Relaxed structures from a DFT study of these cases:
- an As dangling bond (backed by one As, one Ga and one In) with added O near the interface of Al2O3 on As-terminated In0.5Ga0.5As(001)
- an As dangling bond (backed by one As, one Ga and one In) near the interface of Al2O3 on As-terminated In0.5Ga0.5As(001)

They can include metastable forms and reference structures, such as a clean host or a free molecule. Learned potentials proposed many of the starting structures, and made any amorphous part.

A periodic cell (Al58As56Ga24H3In24O82, charge -2, net moment 1 μB), relaxed in HSE06:
247
Lattice="11.849 0 0 0 11.7451 0 -0.5169 -0.4714 31.2563" pbc="T T T"
As 0.906 0.748 0.234
As 7.968 2.112 0.158
As 4.175 4.745 0.198
As 8.122 7.823 0.249
As 10.656 4.858 0.327
As 0.662 6.528 0.31
H 5.262 5.789 0.398
As 9.625 9.754 0.614
As 3.443 9.372 0.68
In 11.8 2.804 1.527
In 5.744 2.97 1.613
In 5.786 8.767 1.553
Ga 2.644 11.513 1.612
Ga 8.531 0.057 1.693
Ga 2.582 5.777 1.8
Ga 9.039 5.961 1.81
In 11.748 8.596 1.775
As 4.129 1.352 2.983
As 10.086 1.43 3.078
As 7.396 4.442 3.064
As 4.174 7.209 3.14
As 1.414 4.175 3.246
As 7.261 10.226 3.175
As 1.371 10.144 3.273
As 10.162 7.339 3.448
Ga 8.692 2.868 4.547
In 5.659 -0.044 4.615
Ga 2.848 2.773 4.625
In 5.716 5.741 4.638
Ga 2.805 8.665 4.639
In 11.579 11.647 4.627
In 11.716 5.689 4.732
Ga 8.661 8.784 4.719
As 1.419 1.329 6.079
As 7.321 1.398 6.055
As 4.178 4.234 6.125
As 10.033 4.267 6.126
As 1.45 7.214 6.141
As 7.284 7.255 6.114
As 4.13 10.181 6.11
As 10.041 10.211 6.169
Ga 8.67 -0.06 7.574
In 5.761 2.805 7.62
In 11.68 2.806 7.566
Ga 2.799 5.725 7.569
Ga 8.671 5.783 7.57
In 5.718 8.725 7.611
In 11.664 8.691 7.587
Ga 2.76 11.621 7.591
As 10.068 1.357 9.037
As 1.413 4.292 9.038
As 4.136 7.197 9.038
As 4.147 1.335 9.071
As 7.321 4.323 9.07
As 10.042 7.235 9.052
As 1.398 10.162 9.068
As 7.33 10.206 9.053
In 11.654 -0.1 10.538
Ga 2.78 2.83 10.518
Ga 8.717 2.84 10.493
In 11.636 5.742 10.507
Ga 2.753 8.636 10.507
Ga 8.683 8.73 10.538
In 5.764 -0.098 10.574
In 5.698 5.762 10.568
As 4.182 10.072 11.921
As 1.38 1.414 11.979
As 7.372 1.424 12.006
As 10.088 4.239 11.988
As 4.129 4.262 12.046
As 1.346 7.203 11.989
As 7.298 7.252 11.996
As 10.079 10.181 12.019
Ga 2.799 -0.16 13.262
Ga 8.671 5.715 13.373
Ga 8.775 -0.01 13.48
Ga 2.666 5.697 13.477
In -0.211 8.682 13.523
In -0.178 2.847 13.582
In 5.797 2.853 13.561
In 5.714 8.676 13.564
As 4.127 1.243 14.746
As 1.444 10.254 14.786
As 9.967 7.137 14.872
As 3.967 7.192 14.899
As 7.364 10.304 14.866
As 7.358 4.426 15.017
As 10.14 1.383 15.127
As 1.339 4.319 15.128
Ga 2.77 2.578 16.343
Ga 8.577 8.673 16.255
In 5.585 -0.174 16.387
In 5.504 5.752 16.446
Ga 2.718 8.818 16.363
In 0.08 -0.054 16.545
Ga 8.746 2.984 16.519
In -0.265 5.941 16.582
As 4.611 3.554 17.528
As 10.759 9.468 17.469
H 8.47 0.289 17.643
As 6.515 7.943 17.57
As 7.364 1.33 17.735
As 2.246 0.618 17.823
As 4.638 9.619 17.843
As 0.799 7.988 17.853
As 10.047 4.512 18.254
Al 3.259 4.455 19.237
O 1.504 4.569 19.722
O 9.662 11.331 19.773
O 0.023 1.875 19.854
Al -0.043 3.667 19.872
O 6.81 5.859 19.857
O 3.61 6.081 19.86
Al 8.574 5.665 19.952
Al 6.82 7.76 20.026
Al 1.596 0.98 20.183
Al 7.519 1.629 20.184
O 6.874 9.555 20.208
O 4.658 0.504 20.258
Al 10.457 0.961 20.406
O 8.718 7.448 20.446
O 9.178 2.23 20.479
Al 8.315 10.549 20.499
O 4.31 3.987 20.621
Al 5.61 10.874 20.638
Al 4.516 2.153 20.772
O 6.292 2.655 20.797
Al 5.245 5.604 20.761
Al 2.114 6.013 20.911
O 7.199 0.074 20.972
O 2.628 2.118 21.084
O 0.881 -0.266 21.187
O 5.442 7.422 21.233
O 8.816 4.835 21.522
O 2.527 7.655 21.543
O 11.259 3.683 21.62
O 0.421 6.241 21.716
Al 9.72 8.195 21.786
O 11.438 8.739 21.896
Al 9.396 3.2 22.011
O 9.083 9.865 21.951
O 4.675 10.066 22.003
Al 4.118 8.302 22.052
O 10.496 0.856 22.235
O 2.332 4.892 22.345
Al 0.518 10.28 22.346
O 6.284 5.064 22.423
Al 2.832 3.222 22.534
Al 6.266 3.262 22.49
Al 0.993 7.763 22.508
O 4.545 2.589 22.645
O 7.892 2.468 22.733
Al 0.499 4.745 22.719
Al 7.946 5.702 22.808
O 9.039 7.111 23.029
Al 9.737 11.125 23.01
O 1.783 9.426 23.145
Al -0.316 2.022 23.172
O 1.159 3.007 23.317
Al 4.77 10.978 23.59
O 10.165 2.976 23.734
O 4.022 7.745 23.782
O 11.248 10.659 23.756
O 5.922 0.685 23.869
O 8.464 -0.101 24.052
O 3.53 0.525 24.14
Al 7.505 1.416 24.082
O 1.137 7.348 24.235
O 8.389 4.823 24.32
O 6.07 9.895 24.329
Al 4.658 1.954 24.43
O 6.215 3.154 24.418
O -0.318 5.15 24.358
O 0.368 1.224 24.599
O 6.954 6.742 24.588
Al 2.505 8.613 24.599
O 3.218 3.248 24.659
Al 8.677 7.436 24.768
O 8.893 9.12 24.831
Al 10.01 4.325 24.898
Al 5.234 7.136 24.885
O 3.727 9.984 24.868
Al 7.675 10.275 24.904
Al 6.657 4.827 25.02
Al -0.071 -0.303 25.238
Al 1.62 2.404 25.18
O 4.943 5.434 25.288
Al 0.694 6.153 25.452
Al 3 -0.286 25.68
O 7.957 1.66 25.824
Al 3.493 4.576 25.824
O 1.339 10.691 25.919
O 2.348 5.852 26.036
O 9.687 6.737 25.99
Al 5.272 9.844 25.974
O 2.454 1.274 26.341
O 4.95 1.968 26.273
O 0.947 3.534 26.307
O 10.526 0.244 26.413
O 5.229 8.103 26.378
O 2.213 8.406 26.367
O 9.866 3.502 26.465
Al 9.545 1.743 26.614
Al 6.574 2.473 26.603
O 7.017 10.268 26.552
O 6.835 4.238 26.69
O 4.374 11.079 26.91
O 0.244 6.699 27.176
O 11.132 9.296 27.236
Al 10.358 7.679 27.319
Al 1.129 9.539 27.353
Al 3.547 2.006 27.528
O 3.501 3.821 27.473
Al 2.186 6.984 27.527
Al 10.701 10.927 27.88
Al 1.128 3.598 28.023
Al 5.188 7.649 28.1
Al 7.746 10.02 28.127
O 8.536 8.443 28.171
O 6.922 2.073 28.294
Al 9.7 3.761 28.31
Al 6.758 4.905 28.301
O 3.85 6.528 28.293
O 9.409 1.971 28.39
O 0.517 11.109 28.396
O 6.602 6.651 28.465
O 9.081 11.155 28.533
O 11.366 4.165 28.649
Al 4.789 11.211 28.648
O 1.887 2.109 28.696
O 1.748 5.242 28.714
O 1.8 8.465 28.701
O 8.447 4.946 28.769
O 4.504 1.327 28.904
O 10.265 6.813 28.892
O 4.721 9.173 28.868
Al 3.623 4.867 28.964
Al -0.035 5.874 29.007
O 6.614 11.156 28.969
Al 7.997 0.831 29.08
Al 8.425 6.882 29.105
O 5.451 4.125 29.185
O 3.024 11.062 29.263
Al 1.587 0.45 29.374
Al 5.737 2.379 29.591
Al 3.067 9.306 29.63
H 9.469 9.524 30.427

A periodic cell (Al58As56Ga24H3In24O82, charge -2, net moment 1 μB), relaxed in HSE06:
247
Lattice="11.849 0 0 0 11.7451 0 -0.5169 -0.4714 31.2563" pbc="T T T"
As 0.949 0.75 0.228
As 7.961 2.089 0.224
As 4.166 4.722 0.221
As 8.121 7.732 0.265
As 10.639 4.803 0.38
H 5.264 5.747 0.455
As 0.637 6.478 0.451
As 3.471 9.343 0.636
As 9.595 9.685 0.646
In 11.803 2.748 1.57
In 5.796 8.712 1.553
Ga 2.658 11.463 1.608
Ga 8.523 0 1.73
In 5.728 2.922 1.666
Ga 2.603 5.713 1.877
Ga 9.008 5.913 1.852
In 11.692 8.578 1.864
As 4.123 1.289 3.019
As 10.085 1.367 3.112
As 7.382 4.389 3.114
As 4.181 7.175 3.172
As 7.252 10.164 3.206
As 1.412 4.112 3.296
As 1.385 10.105 3.293
As 10.143 7.262 3.509
Ga 8.686 2.802 4.588
Ga 2.843 2.702 4.675
In 5.704 5.692 4.687
Ga 2.8 8.61 4.678
In 5.657 11.637 4.655
In 11.58 11.583 4.668
In 11.716 5.625 4.789
Ga 8.646 8.725 4.766
As 1.415 1.257 6.124
As 7.32 1.328 6.099
As 4.129 10.113 6.148
As 4.175 4.167 6.169
As 10.029 4.194 6.167
As 1.456 7.149 6.187
As 7.278 7.194 6.162
As 10.038 10.146 6.211
In 11.671 2.73 7.612
Ga 2.796 5.648 7.629
Ga 8.67 5.714 7.613
In 11.657 8.617 7.632
Ga 2.752 11.539 7.635
Ga 8.665 11.615 7.63
In 5.755 2.729 7.67
In 5.709 8.654 7.663
As 4.143 1.239 9.11
As 10.066 1.287 9.091
As 1.41 4.198 9.089
As 7.32 4.255 9.106
As 4.14 7.12 9.095
As 10.05 7.15 9.098
As 1.391 10.082 9.114
As 7.324 10.127 9.106
Ga 8.713 2.781 10.54
Ga 2.771 2.713 10.571
In 11.632 5.643 10.566
In 5.714 5.686 10.628
Ga 2.74 8.55 10.561
Ga 8.694 8.651 10.584
In 5.737 11.544 10.638
In 11.652 11.565 10.593
As 7.357 1.351 12.019
As 1.36 7.089 12.037
As 4.144 9.977 11.999
As 1.381 1.301 12.063
As 4.129 4.158 12.062
As 10.088 4.152 12.066
As 7.334 7.164 12.053
As 10.077 10.102 12.064
Ga 2.76 11.458 13.402
Ga 8.756 -0.065 13.502
Ga 2.668 5.551 13.522
Ga 8.723 5.667 13.478
In -0.206 8.575 13.542
In 5.773 2.75 13.583
In 5.709 8.563 13.593
In -0.187 2.734 13.662
As 4.122 1.164 14.826
As 7.278 10.283 14.828
As 4.061 6.967 14.928
As 1.43 10.051 14.914
As 7.386 4.277 15.047
As 9.981 7.136 14.984
As 10.126 1.255 15.179
As 1.323 4.227 15.199
Ga 8.602 8.828 16.256
Ga 2.643 2.387 16.383
Ga 2.823 8.572 16.371
In 5.615 -0.217 16.479
In 5.667 5.624 16.526
Ga 8.749 2.858 16.577
In -0.15 11.332 16.647
In -0.189 5.988 16.69
As 6.557 7.916 17.508
As 4.438 3.431 17.707
As 2.084 0.425 17.769
As 10.352 9.399 17.835
As 4.652 9.503 17.826
H 8.388 0.286 17.866
As 7.314 1.357 17.897
As 1.287 7.671 18.122
As 10.04 4.496 18.246
Al 2.996 4.826 18.907
O 2.503 6.532 18.986
O 1.455 4.422 19.722
O 9.66 11.436 19.741
Al -0.096 3.633 19.843
O 6.92 5.929 19.837
O 4.747 0.393 19.908
O 0.013 1.857 19.935
Al 4.458 2.073 19.923
Al 6.95 7.866 19.911
Al 8.676 5.73 19.964
Al 1.588 0.952 20.1
O 6.952 9.645 20.144
O 8.803 7.507 20.402
Al 10.414 1.01 20.486
Al 7.426 1.793 20.454
O 9.166 2.31 20.491
O 3.929 5.17 20.48
Al 8.353 10.665 20.513
O 5.962 2.831 20.642
Al 5.664 10.882 20.595
O 2.806 2.171 20.716
Al 5.51 5.787 20.886
Al 2.181 5.966 20.861
O 7.171 0.143 21.046
O 5.518 7.561 21.127
O 1.107 -0.23 21.276
O 0.429 6.389 21.549
O 2.685 7.567 21.537
O 11.205 3.776 21.596
O 8.805 4.974 21.59
Al 9.86 8.259 21.677
O -0.304 8.84 21.923
O 9.154 9.889 21.888
Al 9.353 3.322 21.961
Al 4.193 8.367 22.035
O 4.707 10.139 21.977
O 10.523 0.761 22.27
Al 2.704 3.114 22.254
O 2.08 4.758 22.308
O 7.696 2.52 22.438
Al 6.037 3.348 22.402
O 6.29 5.15 22.403
Al 0.621 10.35 22.413
Al 0.323 4.95 22.549
Al 1.109 7.794 22.462
O 4.376 2.847 22.698
Al 7.959 5.902 22.9
O 9.264 7.196 22.99
O 1.869 9.374 23.147
Al -0.38 1.936 23.242
O 1.304 2.527 23.225
Al 9.727 10.926 23.206
O 10.026 2.953 23.632
Al 4.76 11.062 23.571
O 5.846 0.804 23.757
O 4.162 7.787 23.755
O 11.385 10.77 23.84
O 8.431 0.088 23.963
Al 7.422 1.566 23.966
O 3.496 0.573 24.128
O 1.304 7.171 24.144
O -0.347 5.1 24.243
O 6.261 3.156 24.319
O 7.11 7.052 24.27
O 6.097 10.052 24.341
Al 4.564 2.061 24.387
O 8.376 4.884 24.359
O 9.007 9.492 24.522
Al 8.801 7.766 24.617
Al 2.596 8.546 24.586
O 3.238 3.35 24.824
Al 10.002 4.274 24.819
Al 5.424 7.213 24.815
O 0.049 1.508 24.934
O 3.746 10.021 24.856
Al 7.672 10.519 24.91
Al 1.624 2.521 25.135
Al 6.74 4.678 25.073
O 5.172 5.508 25.291
Al -0.082 -0.166 25.354
Al 0.905 5.88 25.379
Al 3.004 -0.231 25.667
O 7.917 1.68 25.79
Al 3.677 4.662 25.874
O 2.585 5.972 26.027
O 9.586 7.049 25.955
Al 5.289 9.899 25.962
O 1.347 10.808 25.957
O 1.004 3.867 26.182
O 2.424 1.361 26.303
O 4.949 2.019 26.258
O 5.334 8.143 26.337
O 2.226 8.496 26.338
O 9.897 3.485 26.4
O 10.383 0.13 26.457
Al 9.529 1.713 26.569
O 7.084 10.324 26.56
Al 6.571 2.379 26.701
O 6.864 4.139 26.733
O 0.34 6.666 26.934
O 4.396 11.154 26.881
Al 10.659 7.569 27.192
O 11.163 9.278 27.261
Al 1.145 9.614 27.339
Al 3.524 2.081 27.499
O 3.514 3.9 27.527
Al 2.189 7.05 27.478
Al 1.159 3.727 27.946
Al 10.639 10.869 27.94
Al 5.24 7.674 28.069
Al 9.721 3.762 28.243
Al 7.669 10.092 28.216
O 9.385 1.995 28.341
Al 6.788 4.873 28.33
O 3.864 6.596 28.322
O 6.904 2.079 28.386
O 6.611 6.606 28.416
O 8.322 8.539 28.427
O 0.462 11.159 28.394
O 1.827 2.182 28.612
O -0.471 4.171 28.623
Al 4.751 11.271 28.63
O 8.5 4.961 28.729
O 1.719 5.332 28.738
O 1.784 8.498 28.667
O 9.052 11.175 28.65
O 10.346 6.833 28.801
O 4.724 9.214 28.803
O 4.449 1.386 28.895
Al 3.635 4.949 29.013
O 6.549 11.247 28.991
Al 8.444 6.911 29.054
Al 8.009 0.867 29.152
O 5.466 4.149 29.237
O 2.984 11.086 29.204
Al 1.555 0.51 29.33
Al -0.056 5.805 29.253
Al 3.075 9.322 29.585
Al 5.684 2.396 29.657
H 9.473 9.437 30.469

A periodic cell (Al58As56Ga24H3In24O82, charge -3), relaxed in HSE06:
247
Lattice="11.849 0 0 0 11.7451 0 -0.5169 -0.4714 31.2563" pbc="T T T"
As 0.916 0.741 0.231
As 7.976 2.114 0.154
As 4.179 4.737 0.199
As 8.124 7.81 0.245
As 10.652 4.834 0.322
As 0.655 6.51 0.312
H 5.266 5.776 0.422
As 9.625 9.741 0.616
As 3.446 9.358 0.67
In 11.796 2.783 1.535
In 5.745 2.947 1.612
In 5.785 8.75 1.557
Ga 2.642 11.492 1.616
Ga 8.53 0.044 1.692
Ga 2.578 5.757 1.802
Ga 9.035 5.938 1.806
In 11.741 8.573 1.784
As 4.131 1.325 2.985
As 10.085 1.403 3.086
As 7.392 4.417 3.069
As 4.172 7.186 3.144
As 7.265 10.204 3.178
As 1.414 4.151 3.251
As 1.369 10.118 3.277
As 10.158 7.307 3.453
Ga 2.844 2.741 4.633
Ga 8.686 2.837 4.558
In 5.709 5.71 4.647
Ga 2.8 8.633 4.65
In 11.572 11.611 4.641
In 5.655 11.669 4.624
In 11.711 5.657 4.744
Ga 8.657 8.75 4.73
As 1.419 1.29 6.085
As 7.319 1.361 6.065
As 4.178 4.194 6.136
As 10.032 4.229 6.135
As 7.282 7.218 6.123
As 4.13 10.142 6.117
As 1.449 7.176 6.152
As 10.039 10.168 6.184
Ga 8.663 -0.105 7.594
In 5.757 2.76 7.641
In 11.676 2.76 7.58
Ga 2.794 5.68 7.589
Ga 8.669 5.741 7.588
In 11.662 8.643 7.613
In 5.715 8.683 7.628
Ga 2.756 11.576 7.605
As 10.068 1.307 9.048
As 4.146 1.278 9.085
As 1.41 4.239 9.052
As 7.322 4.276 9.083
As 4.139 7.149 9.051
As 10.043 7.181 9.073
As 1.403 10.113 9.085
As 7.324 10.159 9.072
Ga 2.775 2.768 10.54
Ga 8.715 2.786 10.515
In 11.63 5.676 10.541
Ga 2.759 8.582 10.537
In 11.646 -0.159 10.561
In 5.7 5.712 10.591
Ga 8.683 8.682 10.565
In 5.748 11.583 10.612
As 1.379 1.345 11.999
As 7.365 1.368 12.017
As 10.088 4.164 12.02
As 1.357 7.136 12
As 7.301 7.196 12.015
As 4.18 10.005 11.973
As 10.073 10.129 12.039
As 4.131 4.198 12.053
Ga 2.778 11.514 13.321
Ga 8.679 5.661 13.405
Ga 8.757 -0.06 13.516
Ga 2.674 5.624 13.502
In -0.207 8.611 13.533
In -0.182 2.753 13.626
In 5.793 2.792 13.583
In 5.732 8.605 13.623
As 4.126 1.187 14.774
As 1.424 10.163 14.829
As 3.983 7.097 14.931
As 9.972 7.089 14.877
As 7.394 10.223 14.906
As 7.348 4.367 15.038
As 1.343 4.24 15.138
As 10.145 1.283 15.169
Ga 8.774 8.719 16.343
Ga 2.738 2.481 16.384
Ga 2.682 8.692 16.393
In 5.584 11.488 16.397
Ga 8.748 2.921 16.523
In 5.524 5.691 16.526
In -0.228 5.921 16.565
In -0.062 11.402 16.65
H 8.443 0.249 17.65
As 4.571 3.475 17.605
As 6.559 7.92 17.552
As 7.34 1.291 17.74
As 2.155 0.511 17.781
As 4.626 9.54 17.842
As 0.85 7.858 17.931
As 10.664 9.353 17.931
As 10.02 4.525 18.239
Al 3.23 4.461 19.265
O 1.478 4.607 19.723
O 9.585 -0.28 19.775
O 0.011 1.921 19.834
O 3.606 6.098 19.844
Al -0.072 3.711 19.856
O 6.78 5.859 19.874
Al 8.548 5.676 19.95
Al 6.807 7.78 20.003
Al 1.572 0.981 20.111
O 4.67 0.502 20.214
Al 7.511 1.64 20.183
O 6.87 9.579 20.203
Al 10.426 1.057 20.392
O 9.147 2.312 20.479
O 8.682 7.452 20.465
Al 8.304 10.584 20.488
Al 5.61 10.884 20.634
Al 4.524 2.154 20.687
O 4.239 4.025 20.728
O 6.272 2.692 20.764
Al 5.219 5.65 20.783
Al 2.068 6.109 20.841
O 2.639 2.152 20.932
O 7.179 0.098 21.005
O 0.898 -0.224 21.191
O 5.427 7.457 21.233
O 8.807 4.873 21.534
O 2.511 7.72 21.521
O 11.266 3.708 21.626
O 0.389 6.3 21.699
Al 9.724 8.23 21.759
O 11.438 8.786 21.906
O 9.098 9.909 21.931
Al 9.375 3.241 22.024
Al 4.105 8.343 22.044
O 4.665 10.1 22.004
O 10.501 0.93 22.212
Al 2.877 3.331 22.3
O 2.324 4.995 22.302
Al 0.523 10.322 22.339
O 6.269 5.092 22.439
Al 6.233 3.285 22.473
Al 0.985 7.804 22.51
O 4.516 2.582 22.628
O 7.866 2.499 22.725
Al 0.52 4.8 22.694
Al 7.936 5.756 22.807
O 9.055 7.153 23.026
Al 9.745 11.194 22.971
Al -0.278 2.109 23.115
O 1.243 3.05 23.239
O 1.775 9.461 23.159
Al 4.764 11.014 23.588
O 10.171 3.014 23.725
O 11.249 10.732 23.736
O 4.022 7.778 23.774
O 5.908 0.713 23.878
O 8.463 -0.068 24.028
O 3.518 0.552 24.142
Al 7.49 1.442 24.069
O 1.155 7.363 24.232
O 8.389 4.857 24.314
O -0.299 5.173 24.344
O 6.072 9.921 24.319
Al 4.629 1.999 24.421
O 6.197 3.184 24.41
O 0.382 1.31 24.566
O 6.964 6.785 24.558
Al 2.509 8.642 24.595
O 3.26 3.295 24.722
Al 8.69 7.473 24.759
Al 10.016 4.364 24.881
Al 5.248 7.182 24.872
O 8.897 9.154 24.856
O 3.73 10.015 24.87
Al 7.679 10.309 24.887
Al 6.656 4.853 25.003
Al 1.665 2.467 25.139
Al -0.053 -0.219 25.204
O 4.962 5.488 25.304
Al 0.721 6.158 25.447
Al 2.996 -0.25 25.678
O 7.96 1.692 25.808
Al 3.521 4.62 25.847
O 1.33 10.737 25.905
O 2.375 5.898 26.05
O 9.692 6.76 25.984
Al 5.275 9.883 25.967
O 2.45 1.311 26.339
O 4.957 1.979 26.278
O 0.97 3.589 26.284
O 10.54 0.29 26.391
O 9.874 3.54 26.45
O 5.238 8.141 26.374
O 2.213 8.451 26.364
O 7.018 10.317 26.539
Al 9.551 1.782 26.589
Al 6.575 2.498 26.59
O 6.838 4.263 26.678
O 4.368 11.105 26.913
O 0.253 6.723 27.167
O 11.136 9.322 27.232
Al 10.381 7.698 27.303
Al 1.128 9.581 27.34
Al 3.556 2.037 27.515
O 3.513 3.855 27.494
Al 2.192 7.028 27.525
Al 10.705 10.961 27.85
Al 1.141 3.63 28.003
Al 5.196 7.681 28.094
Al 7.748 10.054 28.11
O 8.528 8.476 28.174
O 6.926 2.106 28.287
Al 9.707 3.791 28.29
Al 6.765 4.93 28.289
O 3.854 6.566 28.305
O 9.412 2.003 28.369
O 0.518 11.144 28.383
O 6.606 6.676 28.452
O 9.086 11.188 28.51
O 11.374 4.191 28.632
Al 4.792 11.243 28.645
O 1.882 2.139 28.694
O 1.752 5.274 28.718
O 1.799 8.504 28.695
O 8.456 4.976 28.755
O 4.505 1.358 28.904
O 10.274 6.842 28.883
O 4.727 9.204 28.867
Al 3.626 4.903 28.976
Al -0.028 5.896 29
O 6.619 11.188 28.96
Al 8.004 0.861 29.062
Al 8.429 6.91 29.089
O 5.465 4.16 29.194
O 3.027 11.091 29.27
Al 1.589 0.48 29.366
Al 5.741 2.409 29.584
Al 3.072 9.334 29.625
H 9.476 9.515 30.432

A periodic cell (Al58As56Ga24H4In24O81), relaxed in r2SCAN:
247
Lattice="11.849 0 0 0 11.7451 0 -0.5169 -0.4714 31.2563" pbc="T T T"
As 0.91 0.717 0.217
As 7.968 2.075 0.201
As 4.158 4.702 0.188
As 8.118 7.789 0.23
As 10.639 4.808 0.331
As 0.662 6.485 0.343
H 5.26 5.73 0.396
As 9.628 9.725 0.616
As 3.454 9.345 0.654
In 11.792 2.757 1.54
In 5.781 8.726 1.569
Ga 2.63 11.463 1.612
Ga 8.534 0.009 1.731
In 5.729 2.928 1.661
Ga 2.586 5.727 1.824
Ga 9.025 5.928 1.807
In 11.735 8.562 1.804
As 4.102 1.302 2.995
As 10.084 1.389 3.1
As 7.394 4.415 3.08
As 4.166 7.169 3.155
As 7.259 10.181 3.196
As 1.413 4.127 3.258
As 1.372 10.108 3.287
As 10.144 7.291 3.459
Ga 2.84 2.732 4.645
Ga 8.688 2.834 4.56
In 5.65 11.663 4.627
In 11.711 5.647 4.742
In 5.709 5.704 4.662
Ga 2.803 8.627 4.654
Ga 8.659 8.742 4.738
In 11.578 11.607 4.652
As 1.419 1.29 6.099
As 7.32 1.361 6.063
As 4.165 4.195 6.146
As 10.023 4.231 6.139
As 1.448 7.175 6.149
As 7.284 7.22 6.132
As 4.122 10.143 6.124
As 10.033 10.17 6.189
Ga 8.663 -0.093 7.585
In 5.76 2.765 7.633
In 11.673 2.771 7.576
Ga 2.789 5.692 7.583
Ga 8.668 5.748 7.581
In 11.664 8.649 7.602
In 5.717 8.693 7.624
Ga 2.757 11.582 7.602
As 10.056 1.326 9.05
As 4.138 1.294 9.086
As 1.405 4.259 9.053
As 7.324 4.287 9.082
As 4.127 7.168 9.05
As 10.036 7.197 9.07
As 1.405 10.122 9.083
As 7.327 10.177 9.072
In 11.646 -0.141 10.532
Ga 2.773 2.795 10.515
Ga 8.717 2.813 10.503
In 11.619 5.696 10.529
Ga 2.763 8.609 10.523
Ga 8.686 8.702 10.54
In 5.747 -0.141 10.593
In 5.695 5.729 10.564
As 1.378 1.374 11.976
As 7.361 1.401 12.007
As 4.117 4.232 12.046
As 10.068 4.2 12.033
As 1.359 7.16 11.991
As 7.298 7.221 11.994
As 4.171 10.039 11.977
As 10.071 10.156 12.03
Ga 2.784 -0.167 13.285
Ga 8.652 5.705 13.388
Ga 8.754 -0.027 13.466
In 5.788 2.835 13.548
Ga 2.667 5.662 13.473
In -0.194 8.646 13.495
In -0.172 2.784 13.588
In 5.741 8.631 13.585
As 4.128 1.235 14.775
As 1.424 10.242 14.807
As 3.999 7.107 14.929
As 9.963 7.13 14.86
As 7.407 10.262 14.876
As 7.312 4.419 15.046
As 10.122 1.333 15.134
As 1.383 4.236 15.133
Ga 8.774 8.77 16.301
Ga 2.842 8.853 16.27
In 5.617 -0.214 16.351
Ga 2.773 2.501 16.404
Ga 8.695 2.927 16.449
In 11.523 5.779 16.47
In -0.093 -0.242 16.603
In 5.508 5.712 16.576
As 0.745 7.97 17.497
As 6.576 7.967 17.514
H 8.409 0.325 17.722
As 7.305 1.367 17.747
As 4.545 3.5 17.747
As 2.119 0.56 17.793
As 10.63 9.458 17.909
As 4.663 9.601 17.863
As 9.989 4.525 18.246
H 1.064 7.678 18.95
Al 3.006 3.978 19.434
O 9.607 -0.231 19.732
O 1.408 4.681 19.789
O 6.882 5.915 19.831
O 0.001 1.994 19.927
Al -0.175 3.792 19.888
Al 6.91 7.849 19.914
Al 8.641 5.727 19.967
Al 1.573 1.08 20.082
Al 7.453 1.762 20.17
O 6.928 9.623 20.181
O 4.513 0.378 20.314
Al 10.386 1.109 20.416
O 8.766 7.505 20.412
O 9.113 2.365 20.502
O 3.839 5.206 20.497
Al 8.32 10.674 20.481
Al 5.61 10.833 20.605
O 2.749 2.524 20.659
O 6.103 2.811 20.715
Al 4.499 1.99 20.759
O 7.125 0.178 20.926
Al 5.477 5.763 20.875
Al 2.154 5.872 21.056
O 5.445 7.529 21.111
O 1.112 -0.066 21.32
O 2.597 7.561 21.393
O 11.151 3.828 21.624
O 8.75 4.94 21.576
O 0.425 6.27 21.734
Al 9.798 8.26 21.708
O -0.322 8.838 21.81
O 9.12 9.915 21.881
Al 9.351 3.32 22.039
Al 4.107 8.339 22.012
O 4.713 10.056 21.999
O 10.491 0.824 22.216
Al 0.644 10.364 22.323
O 6.247 5.126 22.396
Al 1.038 7.803 22.43
O 4.436 2.658 22.511
Al 6.2 3.322 22.478
O 2.238 4.906 22.561
O 7.813 2.529 22.658
Al 0.381 4.781 22.747
Al 2.784 3.283 22.771
Al 7.934 5.837 22.896
O 9.16 7.176 23.002
O 1.924 9.398 23.013
Al 9.775 11.065 23.04
Al -0.38 1.931 23.236
O 1.115 2.868 23.226
Al 4.793 10.989 23.566
O 10.123 2.969 23.733
O 4.051 7.731 23.72
O 11.344 10.673 23.735
O 5.912 0.751 23.769
O 8.49 -0.024 24.007
Al 7.508 1.461 24.032
O 3.536 0.542 24.12
O 1.131 7.411 24.184
O 6.117 3.204 24.325
O 8.356 4.807 24.337
O 6.126 9.979 24.324
O -0.347 5.15 24.383
O 7.022 6.835 24.402
Al 4.668 1.949 24.452
O 3.197 3.247 24.641
Al 2.54 8.617 24.576
O 0.282 1.237 24.714
Al 8.769 7.586 24.707
O 9 9.277 24.698
Al 5.296 7.159 24.817
O 3.768 9.984 24.835
Al 9.985 4.313 24.934
Al 7.725 10.367 24.912
Al 6.664 4.765 25.059
Al 1.584 2.357 25.249
Al -0.086 -0.344 25.287
O 4.994 5.464 25.271
Al 0.694 6.212 25.416
Al 3.032 -0.303 25.679
O 7.927 1.681 25.799
Al 3.52 4.607 25.823
O 1.374 10.669 25.881
O 2.347 5.854 25.974
O 9.677 6.819 25.954
Al 5.328 9.853 25.966
O 2.485 1.257 26.344
O 4.968 1.963 26.263
O 0.94 3.527 26.322
O 5.301 8.101 26.32
O 2.263 8.399 26.345
O 10.467 0.183 26.423
O 9.859 3.482 26.487
Al 9.528 1.717 26.628
O 7.086 10.266 26.554
Al 6.58 2.404 26.714
O 6.825 4.173 26.706
O 4.42 11.085 26.886
O 0.249 6.721 27.122
O 11.155 9.299 27.224
Al 10.394 7.672 27.326
Al 1.158 9.531 27.344
O 3.527 3.827 27.447
Al 2.185 6.964 27.513
Al 3.546 2.01 27.561
Al 10.709 10.909 27.923
Al 1.125 3.603 28.039
Al 5.21 7.635 28.053
O 3.873 6.507 28.232
O 8.566 8.424 28.159
Al 7.771 9.998 28.16
Al 6.769 4.888 28.314
O 9.42 1.936 28.404
O 6.942 2.033 28.371
Al 9.713 3.727 28.363
O 6.621 6.634 28.419
O 0.548 11.123 28.355
O 9.101 11.124 28.602
Al 4.804 11.194 28.648
O 1.915 2.113 28.688
O -0.469 4.153 28.671
O 1.756 5.263 28.683
O 1.807 8.445 28.683
O 8.46 4.93 28.763
O 4.728 9.157 28.813
O 4.524 1.317 28.903
O 10.291 6.794 28.889
Al 3.647 4.867 28.967
O 6.621 11.126 28.979
Al -0.025 5.855 29.085
Al 8.444 6.868 29.109
Al 8.02 0.791 29.166
O 5.459 4.106 29.185
O 3.034 11.043 29.228
Al 1.604 0.442 29.381
Al 3.083 9.284 29.615
Al 5.734 2.363 29.669
H 9.498 9.494 30.436
